Computed values

tetragonal ZnSb<sub>2</sub> [P4<sub>1</sub>2<sub>1</sub>2, No. 92], temperature: 600, bands: hse06, carriers: electrons, doping: 19
functional: r2SCAN's bands fitted to HSE06's (with spin-orbit coupling)
band gap of the bands used, in HSE06 with spin-orbit coupling: 1.21 eV